DFT results

HSE06 on r2SCAN geometries gives an O atom (bonded to 2 In, 1 Ga and 1 Zn; 3.53 Å from the defect) at an O vacancy holding one H (charge -1; as H on metal; the missing O was bonded to 2 In and 1 Ga; nearest metals In at 1.4 Å, In at 2.1 Å, Ga at 2.7 Å, Ga at 3.2 Å and Zn at 3.2 Å) in low-density a-InGaZnO4 (ρ = 5.53 g/cm³) (remark: such values missed their lab check; a learned potential made the glass; it may ionize in a larger cell; metals trap two of the electrons, and in HSE06 such forms are almost never as stable as charge +1) a C_Q(¹⁷O) of -3.02 MHz.